[HSE06+rVV10 on r2SCAN+rVV10 geometries] one Ti atom on a perfect, vacancy-free 1H-WSe2 ML sheet (freestanding) (remark: the same calculation in r2SCAN+rVV10 missed its lab check; the highest hop lies on one face, not in the crossing): energy at the top of the pass-through barrier, relative to the atom far from the sheet = -0.50 eV
[RPBE on rescaled r2SCAN geometries] Al2 Cu1 [I4/mcm, No. 140], freestanding NW (wire axis ∥ [110], D = 1.35 nm), 84-atom Al56Cu28 repeat unit (remark: this method missed its lab check on elements' work functions): WF = 4.14 eV
[DFT-r2SCAN] clean, step-free B20 CoSi(110) surface terminated by Si, cleaved so that the top layer lies 0.39 Å above the next layer, (Si), 1×1 cell: surface interlayer relaxation Δd12/d0 (negative for contraction) = 1.0 %
[transition-state theory on optB88-vdW//r2SCAN+rVV10] a-HfO2 with an OH site density of 6.7 sites/nm², reaction ethanedithiol → C2H5S2* + H* (by S-H scission; ethanedithiol = 1,2-ethanedithiol), at a gas pressure of 10 Pa, in a 1.19 nm² simulation cell (remark: r2SCAN+rVV10 missed its lab check on sticking probabilities; one patch of a glass that a learned potential made; the product can fall back, so it assumes a further step that takes 1 s; with estimated vibrations): log₁₀ of the net reaction rate per surface site (s⁻¹) at 150 °C, side reactions ignored = -4.3, log₁₀ of the net reaction rate per surface site (s⁻¹) at 250 °C, side reactions ignored = -5.3, log₁₀ of the net reaction rate per surface site (s⁻¹) at 350 °C, side reactions ignored = -6.6, log₁₀ of the net reaction rate per surface site (s⁻¹) at 450 °C, side reactions ignored = -7.6
[DD-PBE0 on HSE06 geometries] Ga1 In1 O4 Zn1 [P2/m, No. 10], missing zinc atom adjacent to a gallium-on-zinc antisite, Ga and Zn ordered in rows, charge 0, spin 1/2, about Cs symmetry, nucleus: Zn with 4 O at 1.96 to 2.02 Å, 4.38 Å from the atom with the most spin (remark: this charge is never the stable one; the isotropic part lacks core polarization): a_iso(⁶⁷Zn) = -2.02 MHz, b(⁶⁷Zn) (hyperfine convention A∥ = a + 2b) = 0.31 MHz
[transition-state theory on rev-vdW-DF2//r2SCAN+rVV10 (no better than guessing on published processes)] bare Co(0001) versus amorphous SiO2 with 4.1 OH per nm², initial uptake of (ethylcyclopentadienyl)(pyrrolyl)ruthenium with no inhibitor, precursor at 10 Pa (remark: this method missed its lab check on sticking probabilities; first steps on ideal surfaces, not a film's selectivity; one patch of a glass that a learned potential made; the slab has a lower form; this approach missed its lab check on selectivity; uptake on Co(0001) may be too high; uptake on SiO2 is rough): orders of magnitude by which uptake on Co(0001) is faster than on SiO2 at 250 °C = 5.6, orders of magnitude by which uptake on Co(0001) is faster than on SiO2 at 350 °C = 4.8
[optB88-vdW//rev-vdW-DF2] reaction Mo((CH3)3CN)* → Mo(CH3C(CH2)(CH3)N)* + H* on Mo(321) (remark: this method puts whole depositions too far uphill): energy change of the surface reaction, each species adsorbed on its own = -0.35 eV
[harmonic transition-state theory on r2SCAN+rVV10//rev-vdW-DF2] reaction HfCp(NH)* → HfCpN* + H* on Hf/N-terminated HfN(100) (remark: the same calculation in rev-vdW-DF2 missed its lab check on barriers; the program warned about an electronic state; the barrier may be too low, as DFT didn't follow the whole path): log₁₀ of the forward rate constant kf (s⁻¹) at 200 °C = 2.7, log₁₀ of the forward rate constant kf (s⁻¹) at 300 °C = 4.4, log₁₀ of the forward rate constant kf (s⁻¹) at 400 °C = 5.6, log10 of the backward rate constant in site⁻¹ s⁻¹ at 300 °C and unit coverages = 6.6
[ωB97M-V//ωB97X-D3(BJ)] the gas-phase dissociative electron attachment e⁻ + GeH3(vinyl) → GeH3⁻ + C2H3 (remark: not checked against measurements): thermochemical threshold Eth(0 K) = 1.99 eV
[scalar-relativistic r2SCAN] free pair of neutral hydrogen and rubidium atoms, positive sign corresponds to δ+ on Rb, lowest electronic state obtained: electric dipole moment at an internuclear distance of 0.05 Å = 0.50 D, electric dipole moment at an internuclear distance of 0.07 Å = 0.50 D, electric dipole moment at an internuclear distance of 0.1 Å = 0.50 D, electric dipole moment at an internuclear distance of 0.125 Å = 0.64 D, electric dipole moment at an internuclear distance of 0.15 Å = 0.83 D, electric dipole moment at an internuclear distance of 0.2 Å = 1.01 D
[rev-vdW-DF2] SiH2Cl2* dissociation to SiHCl2* and H* on N(CH3)2-precovered (3.7 nm⁻²), Si-terminated C54-TiSi2(111), 1.36 nm² surface supercell (remark: the layer rearranges into a higher form than its reference, and a lower one may exist): Si-H separation at the saddle point for the dissociating bond = 1.88 Å, magnitude of the imaginary frequency at the transition state in the rigid-slab approximation = 172 1/cm, Bader charge on the adsorbate in the transition state (net) = -0.71 e, zero-point energy contribution to the forward activation barrier = -0.09 eV
[r2SCAN+rVV10] HfCl4 adsorbed on OH-terminated amorphous Ta2O5 (4.7 OH nm⁻²), coverage 0.79 × 10¹⁴ cm⁻², molecular state (remark: not checked against measurements; distant slab atoms move, so it may depend on the cell's size; one small patch, and a learned potential made the glass; the surface is metastable, as it has a lower form): ΔE_ads (negative means binding) = -2.21 eV
[r2SCAN+rVV10] Gd/F co-substituted polar orthorhombic Hf0.5Zr0.5O2, Gd at 6.25% of the cation sublattice and F at 3.12% of the anion sublattice, stress-free, Hf15Zr15Gd2O62F2 SQS supercell, one configuration: effective coordination number of oxygen = 3.4, mean bond length of oxygen atoms = 2.143 Å, effective coordination number of fluorine = 3.0, mean bond length of fluorine atoms = 2.210 Å
[binary-encounter-Bethe (BEB) theory on Hartree-Fock orbitals with an ωB97M-V threshold] gaseous ZnMe(SiH3), name: methyl(silyl)zinc (remark: not checked against measurements): total electron-impact ionization cross section at the peak = 10.5 Å², position of the maximum in the electron ionisation cross-section = 67 eV
[DD-PBE0 on r2SCAN geometries] interstitial Rh solute atom in hydrogen-containing amorphous silicon nitride (SiN:H, 20% H), charge q = -1, EF − E_VBM = Eg/2, mean of the per-cell minimum-energy sites (remark: not checked against measurements; the glass is a bond-switching model; the glass settled further in some cells): solution energy relative to a free Rh atom = -3.07 eV
[DFT (LDA)] Y/Ta co-substituted Pca2₁ HfO2 (Y on 12.5% of cation sites, Ta on 12.5% of cation sites), stress-free, Hf24Y4Ta4O64 SQS supercell, one configuration (remark: not checked against measurements): a lattice parameter = 5.195 Å, lattice parameter b = 4.999 Å, lattice constant c = 5.021 Å
[RPBE on rescaled r2SCAN geometries] W [Im-3m, No. 229], vacancy-trapped chlorine, Cl coordinated by 9 W, vacancy formation energy included, Cl referenced to gas-phase Cl2 (remark: not checked against measurements): energy of solution ΔE_sol (ZPE not included) = 4.54 eV, solution energy E_sol with r²SCAN ZPE = 4.56 eV
[ωB97M-V//PBE0-D3(BJ)] the gas-phase reaction [Zr(SiH3)4]2 → 2 Zr(SiH3)4 (remark: not checked against measurements; unsure, as CCSD(T) disagrees; a species has a lower, rearranged form): ΔH_diss(298 K) = 429.1 kJ/mol, ΔrG (298 K, 1 bar) = 324 kJ/mol, ΔrG (500 K, 1 bar) = 262 kJ/mol, ΔrG (700 K, 1 bar) = 203 kJ/mol
[scalar-relativistic PBE0] an isolated pair of neutral Nb and Lu atoms, lowest electronic state found, relative to the separate atoms (remark: not checked against measurements): interaction energy at a separation of 0.35 Å = 9784.2 eV, interaction energy at a separation of 0.4 Å = 6700.2 eV, interaction energy at a separation of 0.45 Å = 4709.3 eV, interaction energy at a separation of 0.5 Å = 3330.2 eV, interaction energy at a separation of 0.6 Å = 1731.2 eV, interaction energy at a separation of 0.7 Å = 976.4 eV
[PBE0-D3(BJ)//ωB97X-D3(BJ)] gas-phase dissociative ionization e⁻ + GaMe2(NHMe) → GaMe(NHMe)⁺ + CH3 + 2 e⁻ (remark: not checked against measurements): thermochemical threshold Eth(0 K) = 9.34 eV
[CCSD(T)//ωB97X-D3(BJ)] electron-impact cracking of CH2FCl gas to CH2F⁺ + Cl + 2e⁻: thermochemical threshold Eth(0 K) = 12.56 eV
[transition-state theory on r2SCAN-D4//PBE0-D3(BJ)] the gas-phase reaction Ru(MeCp)(dmpd) + H2 → Ru(MeCp)H + Hdmpd, dmpd: 2,4-dimethylpentadienyl (remark: not checked against measurements; the saddle lies below the separated products; oxidative addition wasn't searched): log10 of the rate per molecule in s⁻¹ at a co-reactant partial pressure of 100 Pa and 200 °C = -18.4, log10 of the rate per molecule in s⁻¹ at a co-reactant partial pressure of 100 Pa and 300 °C = -13.1, log10 of the rate per molecule in s⁻¹ at a co-reactant partial pressure of 100 Pa and 400 °C = -9.4
[DD-PBE0] an O vacancy in amorphous In-Ga-Zn oxide (In:Ga:Zn = 1:3:6), 154-atom sample no. 2 (remark: a learned potential made the glass; not checked against measurements; corrected for the glass's own relaxation): long-range migration barrier from the lowest-energy site, charge state +2 = 2.01 eV
[PBEsol ΔSCF on r2SCAN+rVV10 geometries] bare Cu(111), Si atom (in C3H9Si; bonded to 3 C, and to 2 Cu of the surface) of the adsorbed product of the step SiMe3(NMe2) → SiMe3* + NMe2*, coverage 1.14 per nm² (remark: not checked against measurements; the product may have lower forms): core-level Si 2p3/2 binding-energy shift (relative to Si bonded to N and 3 C in gaseous SiMe3(NMe2), after adding the adsorbate-free surface's work function) = -1.31 eV
[ωB97X-D3(BJ)] reactant complex of the gas-phase reaction Si(CH3)2(N(CH3)2)2 + HOSiH2OSiH2OH → Si(CH3)2(N(CH3)2)(OSiH2OSiH2OH) + HN(CH3)2, singlet; second reactant: a molecular model of a pair of neighbouring silanols; surface modeled: silica: r_H–N (bond formed during the reaction) = 1.79 Å, Mayer bond order (MBO) of the H–N bond created during the reaction = 0.09
[ωB97M-V//ωB97X-D3(BJ)] reaction NbF4(NCO)⁺(g) → NbF4(g) + NCO⁺(g) (remark: not checked against measurements): ΔE of dissociation at 0 K = 4.67 eV
[rev-vdW-DF2] one Pd atom replacing one Si atom 0.5 Å under the Si-terminated (112) face of MoSi2 in its tetragonal form: height h of Pd above the top atoms of the bare surface = -0.02 Å, Pd displacement from the ideal lattice site = 0.46 Å, minimum Pd–Si interatomic distance = 2.38 Å, minimum Pd–Mo interatomic distance = 2.80 Å, net Bader charge of Pd = -0.63 e, largest shift in a host atom's position = 0.50 Å
[DD-PBE0] fluorine incorporated in place of oxygen in an amorphous In-Ga-O network (In-to-Ga ratio of 1 to 5), averaged across sites, EF at the CBM, relative to half the F2 and half the O2 energies (remark: a learned potential made the glass; not checked against measurements; some of its traps are shallow in r2SCAN, and may ionise in a larger cell): formation energy at charge -1 = 0.22 eV
[B2GP-PLYP-D3(BJ)//ωB97X-D3(BJ)] gas-phase ion-pair formation e⁻ + nPrNH2 → CH3CH2CHNH2⁺ + H⁻ + e⁻, parent molecule: propylamine (remark: not checked against measurements): thermochemical threshold Eth(0 K) = 8.79 eV
[ωB97M-V//ωB97X-D3(BJ)] gas-phase dissociative electron attachment e⁻ + InMeCl2 → InCl2⁻ + CH3 (remark: not checked against measurements): thermochemical threshold Eth(0 K) = -0.60 eV
[r2SCAN ΔSCF on r2SCAN+rVV10 geometries] bare RuAl (110) substrate, Cl atom (bonded to Si; one of 2 alike) of intact adsorbed Si2Cl6, coverage 1.00 × 10¹⁴ cm⁻² (remark: not checked against measurements; at best metastable, as a reacted form is lower): Cl 2p3/2 CLS in the initial-state approximation, relative to Cl bonded to Si in gas-phase Si2Cl6, after addition of the adsorbate-free slab's work function = 0.85 eV
[HSE06 on r2SCAN geometries] InP [F-43m], interstitial H at the P core of the 90° Shockley partial, Burgers vector 1/6⟨112⟩, line along ⟨110⟩, glide plane (111), core structure: glide set, with the double-period reconstruction, one defect per 16.7 Å of line (remark: the same calculation in r2SCAN missed its lab check in Si; includes the potential of a charged line, which depends on the cell): binding energy to the dislocation (positive = attractive) at a Fermi level 0.55 eV above the VBM = 0.31 eV, binding energy to the dislocation (positive = attractive) at a Fermi level 1.35 eV above the VBM = 1.84 eV